DFT results

| Compound | Space group | System | Theory | Remark | Result |
|---|---|---|---|---|---|
| CsCl-type InRh | - | on the lattice of ZrRh | PBEsol | - | density of states within about 0.2 eV of the Fermi level 0.604 states/eV per atom; mean Fermi velocity 3.871 10⁵ m/s |
| FeCl2 | P42/mnm | - | PBE | not the ground state | lowest optical phonon at the zone centre (negative if imaginary) 10.13 cm⁻¹ |
| BiSbS2 | P3m1 | - | PBE+D3(BJ) | - | density 6.371 g/cm³; mean distance to the nearest neighbour 2.787 Å; lattice constant a 4.046 Å; lattice constant c 21.78 Å; mean distance from the S site to its first shell of neighbours 2.939 Å |
| WSiC2 | P-4m2 | - | PBE | - | resistivity times mean free path, ρλ (in the basal plane) 7.253 10⁻¹⁶ Ω m²; resistivity times mean free path, ρλ (along c) 8.719 10⁻¹⁶ Ω m² |